[rev-vdW-DF2] the transition state for diffusion of O into the Al-terminated RuAl(100) surface, 1.4 O atoms/nm², between its most stable site up to 2.15 Å deep and that 2.15 to 4.3 Å deep: vibrational frequency of O in the fixed host (lower of two modes across the path) = 617 cm⁻¹, vibrational frequency of O in the fixed host (higher of two modes across the path) = 666 cm⁻¹
[ωB97M-V without VV10//ωB97X-D3(BJ)] gaseous MoO2(acac), name: (acetylacetonato)dioxomolybdenum: dipole moment = 7.82 D
[LAK on r²SCAN geometries] low-density amorphous structure of InGaZnO4 at 5.24 grams per cubic centimetre, In atom (bonded to 4 O; to 5 O without the defect; 2.54 Å from the defect) at an O vacancy (charge +2; the missing O was bonded to 1 In, 1 Ga and 1 Zn; nearest metals In at 2.5 Å, Zn at 2.7 Å, Ga at 2.8 Å, Zn at 3.0 Å and In at 3.1 Å) (remark: such values missed their lab check, which had only other elements; a learned potential made the glass): quadrupole coupling C_Q of ¹¹⁵In = -243 MHz
[B3LYP-D4/C-PCM] first transition state encountered when aqueous F⁻ breaks the Ge-O bond of Ge(OH)2F-OGe(OH)3 (a cluster representing GeO2), 3 further explicit waters, etchant at 1 mol/L, associative path; at this point: Ge-F forms: Ge-O distance (bond to the leaving group) = 1.759 Å, magnitude of the imaginary frequency = 77 cm-1, Ge-F distance (forming bond) = 2.634 Å, angle between the forming bond and the bond to the leaving group = 84 degrees
[DFT-r2SCAN] amorphous In-Ga-Zn oxide (In:Ga:Zn = 10:1:1), In atom (bonded to 6 O at 2.09 to 2.28 Å), defect-free, quenched sample 4 (remark: such values missed their lab check, which had only other elements; a learned potential made the glass): quadrupole coupling C_Q of ¹¹⁵In = 187 MHz, field-gradient asymmetry η = 0.63
[DFT-PBEsol] CoSi2 (cobalt disilicide), A-type step on the (111) surface, CaF2-type, unreconstructed vicinal (335), 11.9 Å wide terraces terminated by a complete Si-Co-Si trilayer, monolayer-high step, lowest-energy edge (PBEsol, midpoint of the chemical potential range), 1 extra Si per period beyond the bulk and terrace composition, least coordinated atom Si (CN = 5), at the Si site with CN = 8 within 2.76 Å: outward displacement from the bulk site (normal to the vicinal surface) = 0.05 Å, mean change in its bond lengths from the bulk = 0.2 %
[HISS + transition-state theory with r²SCAN prefactors] V_O filled by two H in amorphous Ga-Zn-O, Ga:Zn = 1:5, average over sites (remark: a learned potential made the glass; not checked against measurements): log10 of the lowest-barrier hop's rate per second (charge 0, from two H on metals to one H on metal and a hydroxyl, at 100 °C) = -15.4, log10 of the lowest-barrier hop's rate per second (charge 0, from two H on metals to one H on metal and a hydroxyl, at 250 °C) = -7.3, log10 of the lowest-barrier hop's rate per second (charge 0, from two H on metals to one H on metal and a hydroxyl, at 400 °C) = -2.7
[binary-encounter-Bethe (BEB) theory on Hartree-Fock orbitals with an ωB97M-V threshold] gaseous InH2(NHMe), name: dihydrido(methylamido)indium (remark: not checked against measurements): total electron-impact ionization cross section at 10 eV = 0.283 Å², total electron-impact ionization cross section at 12 eV = 0.765 Å², total electron-impact ionization cross section at 15 eV = 1.91 Å², total electron-impact ionization cross section at 20 eV = 4.12 Å², total electron-impact ionization cross section at 30 eV = 7.10 Å², total electron-impact ionization cross section at 50 eV = 9.71 Å²
[rev-vdW-DF2//r²SCAN+rVV10] O2 adsorbed on Si0.5Ge0.5(100) with OH on the Si and H on the Ge of each dimer, on alternate sides of the row, not dissociated, surface concentration 0.82E14 cm-2 (remark: not checked against measurements; the gap nearly closes, so it's sensitive to the cell and method; one random arrangement of the alloy; at best metastable, as a reacted form is lower in r2SCAN+rVV10; a bond of the surface opens): adsorption energy (negative if bound) = -0.80 eV
[r²SCAN+rVV10//rev-vdW-DF2] the reaction 2 RuCp2(g) + 9 SiH2Cl2(g) → Ru2Si3(s) + 4 CpH(g) + 6 SiHCl3(g) + 4 H2(g) (remark: this method missed its lab check, putting depositions too far uphill): electronic reaction energy = -3.60 eV, reaction free energy with each gas at 1 bar (200 °C) = -5.18 eV, reaction free energy with each gas at 1 bar (300 °C) = -5.51 eV, reaction free energy with each gas at 1 bar (400 °C) = -5.84 eV
[HSE06 on r²SCAN geometries] InSb (indium(III) antimonide) [F-43m], antiphase domain boundary on (110), with in-plane displacement from the ideal configuration, biaxial strain ε_∥ = +2% (remark: not checked against measurements; the cell has little or no gap): fault energy = 210 mJ/m²
[ωB97M-V//ωB97X-D3(BJ)] gaseous Al(iPr)2, name: diisopropylaluminium (remark: not checked against measurements): vertical ionization energy = 6.55 eV, vertical electron affinity = 0.77 eV, adiabatic electron affinity = 1.12 eV, anion vertical detachment energy = 1.35 eV
[RPBE//rev-vdW-DF2] AlHF* → AlH* + F* on Al/Ni-terminated NiAl(110) (remark: the top lies below the separated reactants or products): activation barrier from the adsorbed reactant = 0.83 eV
[r²SCAN+rVV10//rev-vdW-DF2] CH adsorbed on Al-terminated Al3Ta(110) (remark: the same calculation in rev-vdW-DF2 missed its lab check): formation energy (against CH4(g) and H2(g)) = 1.62 eV
[ωB97M-V/SMD//B3LYP-D4 with 12 explicit outer waters and a learned potential's vibrations] aqueous conversion of [Zn(HS)(H2O)4]⁺ (trigonal bipyramidal, singlet) to [Zn(HS)(H2O)5]⁺ (octahedral, singlet), balanced by liquid water; ligand, in any protonation state: sulfide (remark: not checked against measurements; unsure by about 10 kJ/mol): standard Gibbs energy change at 25 °C = 5.0 kJ/mol
[RPBE on rescaled rev-vdW-DF2 geometries] inward diffusion of O at the Ir(111) surface, the most weakly bound atom of an adsorbed layer of 5.2 O atoms/nm² (3 per cell), with the others left on the surface, from its most stable site on the surface to that up to 2.15 Å deep (remark: not checked against measurements): overall barrier (without zero-point energy) = 3.11 eV
[harmonic transition-state theory on rev-vdW-DF2] CH3N* → CH2N* + H* on Mo(111) (remark: this method missed its lab check on barriers): log10 of the forward rate constant in s⁻¹ (200 °C) = 8.7, log10 of the forward rate constant in s⁻¹ (300 °C) = 9.3, log10 of the forward rate constant in s⁻¹ (400 °C) = 9.8, log10 of the backward rate constant in s⁻¹ (300 °C, per site at unit coverages) = 6.7
[ωB97X-D3(BJ)] gaseous Ta(NEt)Cl3⁻, doublet, anion of: trichloro(ethylimido)tantalum: largest Cl-Ta-N angle = 113 degrees
[r²SCAN+rVV10] HfCp(NMe2)3 adsorbed on Ru(0001), with a full layer of H in fcc hollows, coverage 0.99 per nm², intact (remark: at best metastable, as a reacted form is lower in r2SCAN+rVV10): net Bader charge on the adsorbate = 0.10 e, work function change on adsorption = -0.75 eV
[CCSD(T)//ωB97X-D3(BJ)] CH2FCF2 + F⁺ + 2e⁻ channel in the electron ionization of gas-phase CH2FCF3, parent molecule: 1,1,1,2-tetrafluoroethane: thermochemical threshold energy at 0 K = 22.72 eV
[DFT-PBEsol] interstitial O atom in a TiN(001)/amorphous Ta2O5/TiN(001) structure with 5.2 O/nm² added, embedded 2.3 Å in the electrode at interface 1, 8.6×10¹³ cm⁻² (remark: one site in one model; the defect moves or rebonds away from this site; includes a wider rearrangement of the stack; only its sign was checked against measurements): shift of the electron barrier (positive if the effective work function rises) = -0.06 eV
[HSE06 on r²SCAN geometries] amorphous 2:3:1 indium-gallium-zinc oxide, In atom (neighbours O at 2.08, 2.13, 2.14, 2.25, 2.27 and 2.33 Å; nearest metal Ga at 3.18 Å; 4.26 Å from the defect) at an O vacancy holding one H (charge 0; as H on metal; the missing O was bonded to 1 In and 2 Ga; nearest metals In at 1.8 Å, Ga at 1.9 Å, Ga at 2.4 Å, Zn at 2.8 Å and In at 3.0 Å) (remark: not checked against measurements; a learned potential made the glass; this method's Ga and In couplings were 30 to 70% too small in two measured radicals; the isotropic part lacks core polarization; this form is never the stable one in HSE06): isotropic ¹¹⁵In hyperfine coupling = 57.3 MHz, principal ¹¹⁵In hyperfine value (smallest in size) = 55.2 MHz, principal ¹¹⁵In hyperfine value (middle in size) = 55.2 MHz, principal ¹¹⁵In hyperfine value (largest in size) = 61.3 MHz
[rev-vdW-DF2] substitutional Sn at the Rh site 0.2 Å below the Al/Rh-terminated RhAl(110) surface, structural relaxation displaces tin from the site: height of Sn above the clean surface's top atoms = 0.86 Å, displacement of Sn from the lattice site = 1.05 Å, distance from Sn to the nearest Al = 2.85 Å, distance from Sn to the nearest Rh = 2.99 Å, Bader charge of Sn = -0.27 e, largest displacement of a host atom = 0.18 Å
[HISS] SiO2 on pseudomorphic Si0.75Ge0.25(001) with the in-plane lattice constant of Si, Si dangling bond (backed by two Si and one Ge, a centre of the Pb family) near the interface, 0.9 Å into the Si0.75Ge0.25 from interface 1, total charge +1, reaction: Si-H + H in a bond of the channel → bare Si + H2 (remark: one path at one site in one model; the reactants have a lower arrangement; the same calculation in HSE06 missed its lab check): forward barrier = 1.03 eV, reaction energy (final less initial state) = 0.41 eV
[r²SCAN ΔSCF on r²SCAN+rVV10 geometries] silanol-terminated SiO2 (α-cristobalite, (101) face) with 4.9 single ≡Si–OH sites per nm², Mo atom (in C6H16MoN3; bonded to 3 N, and to O of the surface) of the adsorbed product of the step O-Mo(NtBu)2(NMe2)* → O-Mo(NtBu)(NMe2)(NH)* + Me2C=CH2 (earlier: Mo(NtBu)2(NMe2)2 binds at O-H and loses NMe2 as HNMe2), adsorbed at an areal density of 0.61/nm² (remark: not checked against measurements; the product may have lower forms; less sure for a transition metal in a compound): core-level Mo 3d5/2 binding-energy shift (relative to Mo bonded to 4 N in gaseous Mo(NtBu)2(NMe2)2) = 1.38 eV, initial-state part of the Mo 3d5/2 shift (relative to Mo bonded to 4 N in gaseous Mo(NtBu)2(NMe2)2) = 1.64 eV, final-state (screening) part of the Mo 3d5/2 shift (relative to Mo bonded to 4 N in gaseous Mo(NtBu)2(NMe2)2) = -0.26 eV
[r²SCAN-D4//PBE0-D3(BJ)] gas-phase reaction PCl2Br → PCl2 + Br: bond dissociation enthalpy at 298 K = 254.1 kJ/mol
[HSE06 + Boltzmann transport with a constant mean free path] Re2P [Pnma], r2SCAN structure, axes b < a < c (remark: not checked against measurements): transverse orbital magnetoresistance Δρ/ρ (averaged over three axes, with field times mean free path at 100 T nm) = 0.78 %, transverse orbital magnetoresistance Δρ/ρ (averaged over three axes, with field times mean free path at 1000 T nm) = 20 %, longitudinal orbital magnetoresistance Δρ/ρ (averaged over three axes, with field times mean free path at 100 T nm) = 0.29 %, longitudinal orbital magnetoresistance Δρ/ρ (averaged over three axes, with field times mean free path at 1000 T nm) = 6.9 %
[r²SCAN-D4/SMD//B3LYP-D4 with no outer waters] [Mo(OH)4(H2O)2](aq) + HF(aq) = [MoF(OH)3(H2O)2](aq) + H2O (remark: not checked against measurements, and ωB97M-V/SMD's mean absolute error on binding constants is 8.1 log units): log10 of the equilibrium constant at 25 °C = 8.9
[r²SCAN-D4//PBE0-D3(BJ)] gas-phase reaction Ru(EtCp)Et(CO)2 → Ru(EtCp)H(CO)2 + C2H4 (remark: not checked against measurements): reaction enthalpy at 298 K = 67.8 kJ/mol
[HSE06-D3(BJ)//r²SCAN+rVV10] Cu2O(100) with bridging OH at an areal density of 5.6/nm², standing in for copper's native oxide, reaction O-H* + Ru(EtCp)2 → O-Ru(EtCp)* + EtCpH (Ru(EtCp)2 = bis(ethylcyclopentadienyl)ruthenium), 1.43 nm² supercell (remark: not checked against measurements): reaction energy (from the separated reactants to the adsorbed products) = 0.68 eV, reaction energy (from the separated reactants to the separated products) = 1.69 eV, reaction energy (from the separated reactants to the separated products, with the surface annealed) = 1.48 eV, desorption energy of the gaseous product = 1.02 eV
[PBEsol ΔSCF on r²SCAN+rVV10 geometries] bare Si(100), with buckled dimers (p(2×2)), Si atom (in H2ISi; bonded to 2 H and I, and to Si of the surface) of reacted SiH2I2 (split into H2ISi (on Si) and I (on Si)), coverage 0.85 per nm² (remark: its lab check passed, but had no case like this; other products may be lower; less sure, as electrons probably drifted into a level that the hole pulls down): core-level Si 2p3/2 binding energy (from the vacuum level of the adsorbate-free surface, calibrated to one measured line) = 105.94 eV, core-level Si 2p3/2 binding-energy shift (relative to the substrate's own line) = 1.60 eV
[rev-vdW-DF2//r²SCAN+rVV10] hydroxylated monoclinic ZrO2(-111), with 4.5 bridging OH per nm², reaction O-H* + InMe3 → O-InMe2* + CH4 (first ligand exchange), 1.33 nm² supercell (remark: not checked against measurements): reaction energy (from the separated reactants to the separated products) = -1.99 eV, reaction energy (from the separated reactants to the adsorbed products, before desorption) = -2.15 eV, desorption energy of the gaseous product = 0.15 eV